URuSb (#189) by r²SCAN => average Bader volume of U 20.8 Å^3, average Bader volume of Ru 20.1 Å^3, average Bader volume of Sb 22.4 Å^3
η-carbide-type W3Fe3N by r²SCAN => average Bader volume of W 14.9 Å^3, average Bader volume of Fe 10.9 Å^3, average Bader volume of N 8.7 Å^3